With HISS, we obtain for a single oxygen vacancy near the interface between (100)-oriented orthorhombic Hf0.5Zr0.5O2 and the amorphous SiO2 beneath it (0.3 Å from interface 1, on the orthorhombic Hf0.5Zr0.5O2 side) (remark: one site in one model; shallow levels aren't counted) a lowest-formation-energy charge state at the VBM of orthorhombic Hf0.5Zr0.5O2 of 2 e and a most stable charge state for EF at the conduction band minimum of orthorhombic Hf0.5Zr0.5O2 of -2 e.